Calculated properties

Compound, Symmetry, System, Theory, Magnetic moment per atom [Bohr magnetons per atom]
MnPd2, Pnma, +2% biaxial strain in the (001) plane, DFT-PBEsol, 0.00
Sr2YNi3O8, P4/mmm, -, PBE+U, 0.21
CoRuSi2, "P21, no. 4", -, DFT-PBEsol, 0.18
Mn3Se2, "P4mm, no. 99", under +6.75% shear between [100] and [001], WC, 1.50